Calculated properties

According to PBEsol on HSE06 geometries, Ge on Si's site next to Te on Si's site in diamond cubic Si in Fd-3m (charge +1, spin 1/2, about C3v symmetry) (remark: probably depends on the cell's size; sensitive to the k-mesh) has a net spin magnetization summed over all Ge sites of 0.07 electrons, a net spin magnetization summed over all Si sites of 0.91 electrons and a net spin magnetization summed over all Te sites of 0.02 electrons.
At the LC-ωPBE-D3(BJ)/SMD//B3LYP-D4 level, neutral aqueous hydrolysis of SiF3–OSiH3 (a cluster mimicking SiO2) at the Si–O bond (no further explicit waters, etchant at 1 mol/L, associative path) (remark: this method missed its lab check) shows a Gibbs free energy barrier at 25 °C (largest rise from the reactants or any preceding minimum) of 109.4 kJ/mol and a per-bond log10 TST rate (rate in s⁻¹) in water alone at T = 25 °C of -6.4.
At the DD-PBE0 on HSE06 geometries level, W on Ga's site in zinc-blende GaAs in F-43m (charge +1, spin 1, about Td symmetry, nucleus: W with 4 As at 2.46 Å, part of the defect and with the most spin) (remark: transition-metal guests' couplings missed their lab check; the orbital term is left out, and may be large; the isotropic part lacks core polarization) shows a ¹⁸³W anisotropic HFCC (A∥ − A_iso)/2 of 0.00 MHz.
At the RPBE on r²SCAN geometries level, tungsten diffusing by the vacancy mechanism in intermetallic OsAl in Pm-3m, #221 (starting from W on Os's site and a vacancy of Os, whose lowest pair has W moved to Al's site) (remark: the same calculation in r2SCAN missed its lab check; may not be converged with the cell's size; an upper bound) shows an activation energy of diffusion at a fixed vacancy concentration of 2.42 eV.
At the DD-RSH-CAM level, Ru replacing Dy in bixbyite dysprosium oxide (on the 8a site with 6 O neighbours at a mean 2.28 Å) shows a zero-phonon line for hole capture in charge state 0 of 3.73 eV, a d_FC (hole capture, initial charge state 0) of 0.96 eV, an average phonon energy ⟨ħω⟩ for hole trapping at a defect of charge 0 of 69 meV, a Huang–Rhys factor S (lower bound, hole capture, q = 0) of 13.9, a crossing-point barrier for nonradiative multiphonon hole capture by the center in charge state 0 of 2.01 eV and an E_em (radiative h⁺ capture, initial charge 0) of 2.77 eV.
At the LC-ωPBE-D3(BJ)/SMD//B3LYP-D4 level, the aqueous oxidation of the SiH2-Si back bond at an edge site of an H-capped Si10 cluster modelling silicon (100), by H2O2 with HF (3 further explicit waters, etchant at 1 mol/L, its parts already together, one-step oxidation) (remark: this method missed its lab check; the change with temperature is unreliable) shows a log10 k (Eyring, per bond, k in s⁻¹, 80 °C, 1 M preassociated etchant) of -9.7.
According to RPBE ΔSCF on r²SCAN+rVV10 geometries, a Cl atom (in CH3ClSi; bonded to Si, and to Ru of the surface) of reacted SiMeCl3 (split into CH3ClSi (on O and Ru) and 2 × Cl (on Ru)) on Ru(0001), with a quarter layer of O in hcp hollows (2×2) (coverage 0.99 per nm²) (remark: not checked against measurements; other products may be lower) has a core-level Cl 2p3/2 binding-energy shift (relative to Cl bonded to Si in gaseous SiMeCl3, after adding the adsorbate-free surface's work function) of -2.37 eV.
At the harmonic transition-state theory on RPBE//rev-vdW-DF2 level, Ni(PF3)3(ads) → Ni(PF3)2(ads) + PF3(ads) on Ni2Al3(10-11) with Al termination (remark: no saddle was found on the path) shows a log10 of the forward rate constant in s⁻¹ at 200 °C of 11.0, a log10 of the forward rate constant in s⁻¹ at 300 °C of 11.4 and a log10 of the forward rate constant in s⁻¹ at 400 °C of 11.7.
At the rev-vdW-DF2 level, the band of the symmetric W-C stretch of C bonded to O, Ru and three W (mixed with the Ru-C stretch of C bonded to O, Ru and three W; one mode per cell) at the reacting site after the step Ru(dmbd)(CO)3 → Ru(dmbd)(CO)2* + CO* (dmbd = 2,3-dimethylbutadiene) on W(110) (clean) (1.1 nm² cell) (remark: the product may have lower forms) shows a mean internuclear distance r of the bonds taking part in the stretch of 2.173 Å.
According to HSE06 on r²SCAN geometries, an O atom (bonded to 1 In, 1 Ga and 1 Zn; 3.81 Å from the defect) at an O vacancy holding one H (charge -1; as H on metal; the missing O was bonded to 2 In and 1 Zn; nearest metals In at 1.8 Å, In at 1.9 Å, Zn at 2.2 Å, Ga at 3.3 Å and Zn at 3.5 Å) in amorphous InGaZnO4 (cooled at 3 K/ps) (remark: such values missed their lab check; a learned potential made the glass; it may ionize in a larger cell; metals trap two of the electrons, and in HSE06 such forms are almost never as stable as charge +1) has a ¹⁷O NMR quadrupolar coupling parameter C_Q of 5.62 MHz.
At the LAK on r²SCAN geometries level, an O atom (bonded to 2 Ga and 1 Zn; 3.74 Å from the defect) at interstitial H (charge -1; as a hydroxyl; nearest metals Ga at 2.4 Å, Zn at 2.5 Å, Ga at 2.8 Å, In at 2.8 Å and Zn at 3.0 Å) in amorphous In-Ga-Zn-O (In:Ga:Zn = 1:4:1) (remark: such values missed their lab check; a learned potential made the glass; metals trap two of the electrons, and in HSE06 such forms are almost never as stable as charge +1) shows a ¹⁷O NMR quadrupolar coupling parameter C_Q of 4.32 MHz.
According to rev-vdW-DF2, SiCl4 adsorbed on Co/Si-terminated CoSi(100) precovered with 3.4 CO per nm² (1.17 nm² cell) has a net adsorbate charge (Bader partitioning of the electron density) of 0.02 e, a change in work function due to adsorption of -0.53 eV and a highest adsorbate normal-mode frequency (harmonic approximation) of 608 1/cm.
According to r²SCAN molecular dynamics, the recoil ejection of HfF from the surface of F-substituted a-HfO2 that started with 6.7 OH per nm², with 6.7 F per nm² replacing OH (kick along the outward normal to the group HfF as a whole with ligands that it shared with its neighbours, which has 4 Hf-O, 2 Hf-F and 1 F-Hf bonds to the surface and whose Hf lies 3.49 Å below the highest atom, 1.19 nm² cell at 0 K, one trajectory after a recoil of 25.7 eV, the departing fragment being the kicked atoms with any ligands that hung on them, less any that have broken away) (remark: a learned potential made the glass) has a perpendicular kinetic energy of the ejecting fragment, t = 10.27 fs of 23.55 eV, a perpendicular kinetic energy of the ejecting fragment, t = 21.75 fs of 19.22 eV, a perpendicular kinetic energy of the ejecting fragment, t = 34.23 fs of 15.13 eV, a perpendicular kinetic energy of the ejecting fragment, t = 47.89 fs of 12.62 eV, a perpendicular kinetic energy of the ejecting fragment, t = 61.44 fs of 11.08 eV and a perpendicular kinetic energy of the ejecting fragment, t = 78.47 fs of 7.54 eV.
According to LC-ωPBE-D3(BJ)/SMD//B3LYP-D4, the aqueous cleavage of the Si-N bond of Si(NH2)3-NH2 (a cluster model of silicon nitride) by water (no further explicit waters, etchant at 1 mol/L, an alternative to the lowest path found, associative path) (remark: this method missed its lab check; ωB97M-V's Si-N barriers are far below those from measured etch rates) has a Gibbs free energy barrier at 25 °C (largest rise from the reactants or any preceding minimum) of 99.6 kJ/mol.
According to optB88-vdW//rev-vdW-DF2, the reaction SiH2Cl2* → SiH2Cl* + Cl* on Si-terminated CoSi2(111) precovered with 2.7 Me-amd per nm² (1.49 nm² cell, Me-amd: N,N'-dimethylacetamidinate) (remark: the same calculation in rev-vdW-DF2 missed its lab check on clean surfaces' barriers; the layer has a lower arrangement that the search missed; the barrier may be too low, as DFT didn't follow the whole path) has a reaction barrier measured from the adsorbed reactant of 0.20 eV.
According to HSE06, a Si vacancy near the Si4O5N2/Si(001) interface (7.7 Å into the Si from interface 1, at a site bonded to 4 Si) (remark: one site in one model; a broken-symmetry spin state) has a total spin magnetic moment (q = 0) of 0.00 Bohr magnetons, a shortest distance between Si atoms on opposite sides of the vacancy, charge state 0 of 2.77 Å and a max. Hirshfeld spin per atom (Si, q = 0) of -0.45 Bohr magnetons.
At the ωB97X-D3(BJ) level, the ligand-exchange reaction (COD)Pt(CH3)2 + TiCl4 → (COD)Pt(CH3)Cl + Ti(CH3)Cl3 in the gas phase (cod: 1,5-cyclooctadiene) shows a length of the newly formed Pt–Cl bond in the first product of 2.31 Å, a MBO of the newly formed Pt–Cl bond in product 1 of 0.78, a q_Hirshfeld(Pt) in product 1 of 0.39 e, a Ti-C bond length in the second product (bond formed by the reaction) of 2.01 Å, a Mayer bond order (MBO) of the newly formed Ti–C bond in the second product of 1.20 and a Hirshfeld charge on Ti in the second product of 0.45 e.
At the PBEsol ΔSCF on HSE06 geometries level, an O atom (bonded to 3 In at 2.06 to 2.19 Å and 1 Zn at 2.13 Å; 3.3 Å from the defect's centre; 5.1 Å into the amorphous InGaZnO4 from the interface) at an O vacancy with added N (charge -1; 2.5 Å into the amorphous InGaZnO4 from the interface) in a stack of all-amorphous Al2O3-on-InGaZnO4 stack (remark: atoms' shifts narrowly missed their lab check; one small model of the interface; includes a wider rearrangement of the stack) shows an O 1s CLS vs. the same atom with the defect absent of 0.05 eV, an initial-state O 1s binding energy shift relative to the same atom in the defect-free structure of -0.02 eV and a final-state (screening) contribution to the O 1s binding energy shift relative to the same atom in the defect-free structure of 0.07 eV.
At the HSE06 on r²SCAN+rVV10 geometries level, undoped tetragonal HfO2 (P42/nmc) with charge-uncompensated vacancies on 3.12% of O sites (clamped to the polar phase's (111) plane at 0% biaxial strain, in its own lowest orientation, Hf32O62 cell) (remark: the same calculation in r2SCAN+rVV10 missed its lab check) shows a total energy difference with respect to the Pca2_1 ferroelectric film of 67.9 meV per formula unit.
At the ωB97M-V//ωB97X-D3(BJ) level, the gas-phase protolysis TaH3Cp2 + N2H4 → TaH3(NH2NH)Cp + CpH shows an Eckart tunneling correction factor for the highest transition state at 100 °C of 2.2, an Eckart tunneling correction factor for the highest transition state at 200 °C of 1.6, an Eckart tunneling correction factor for the highest transition state at 300 °C of 1.4 and an Eckart tunneling correction factor for the highest transition state at 400 °C of 1.3.
At the HSE06 on r²SCAN geometries level, an O atom (bonded to 4 Zn; 3.26 Å from the defect) at an O vacancy holding one H (charge +1; as H on metal; the missing O was bonded to 4 Zn; nearest metals Zn at 1.9 Å, Zn at 2.0 Å, Zn at 2.1 Å, Zn at 3.1 Å and Zn at 3.1 Å) in amorphous In-Zn oxide (In:Zn = 1:5) (remark: such values missed their lab check; a learned potential made the glass) shows a ¹⁷O NMR quadrupolar coupling parameter C_Q of -1.37 MHz.
According to HSE06 on r²SCAN geometries, an O atom (neighbours Zn at 1.94 Å (which has 4 O), Zn at 2.04 Å (4 O), In at 2.17 Å (6 O), In at 2.45 Å (4 O); 3.85 Å from the defect) at an O vacancy (charge 0; the missing O was bonded to 1 In and 2 Zn; nearest metals Zn at 1.7 Å, In at 1.8 Å, Zn at 2.3 Å, Zn at 3.4 Å and Zn at 3.5 Å) in amorphous ternary oxide containing indium and zinc in a mole ratio of 1 to 1 (remark: such values missed their lab check; a learned potential made the glass; the structure isn't a minimum in HSE06) has a ¹⁷O NMR quadrupolar coupling parameter C_Q of -2.49 MHz and an EFG asymmetry parameter η of 0.46.
According to a collision-limit estimate on ωB97M-V//PBE0-D3(BJ), the gas-phase reaction Co(Me-amd)2 → Co(Me-amd) + Me-amd (Me-amd: N,N'-dimethylacetamidinato) (remark: not checked against measurements; a ground state's spin is unsure) has a log10 of the upper-bound first-order rate constant (s⁻¹) in the high-pressure limit at 200 °C of -23.7, a log10 of the upper-bound first-order rate constant (s⁻¹) in the high-pressure limit at 300 °C of -16.0 and a log10 of the upper-bound first-order rate constant (s⁻¹) in the high-pressure limit at 400 °C of -10.6.
At the LAK on r²SCAN geometries level, P42/mnm SnO2 containing 5.7×10²⁰ Pb atoms/cm³ in place of 2.08% of the Sn atoms (periodic array of neutral dopants, at the undoped r2SCAN lattice, no spin-orbit coupling) (remark: not checked against measurements) shows a free carriers per dopant in the host bands of 0.00.